First-principles data

Mo3ReS4Se4 in P-6m2 by LDA => density of states within about 0.4 eV of the Fermi level 0.249 states/eV per atom, spin polarisation near the Fermi level 8.02 %, largest spin moment on one atom 0.234 μB